Computed values

formula, space group, theory, remark, maximum zone-center phonon frequency (no LO-TO splitting) [cm-1]
InAlCO, "P3m1, No. 156", MACE-MPA-0 (machine-learned potential), without LO-TO splitting, 561